Calculated properties

| formula | space group | system | functional | remark | specific surface energy [J/m2] |
|---|---|---|---|---|---|
| tetragonal SnNb8 (110) | I4/mmm | 13.9 Å film | WC | doubtful: it includes the strain energy of another functional's geometry | 2.69 |
| tetragonal Sc3GeN (100) | P4/mbm | 6.1 Å film | r²SCAN+SOC | doubtful: it includes the strain energy of another functional's geometry | 1.41 |
| tetragonal Zn4Sc5La (110) | P4/mmm | 4.7 Å film | GGA-PBEsol | - | 1.31 |
| orthorhombic AlAg2Sc2 (100) | Cmmm | 8.8 Å film | r²SCAN | - | 1.41 |
| cubic RuSr2H6 (111) | Fm-3m | 13.0 Å film | LDA | - | 0.65 |
| tetragonal Al4Ni3Ru2Ti (110) | P4mm | 8.4 Å film | MS-B86bl | doubtful: it includes the strain energy of another functional's geometry | 2.03 |
| tetragonal AgSc3Mg4 (110) | P4/mmm | 4.9 Å film | r²SCAN+SOC | doubtful: it includes the strain energy of another functional's geometry | 1.04 |
| monoclinic Rb2P2MnS6 (010) | P21/c | 12.2 Å film | LDA | doubtful: it includes the strain energy of another functional's geometry | 0.19 |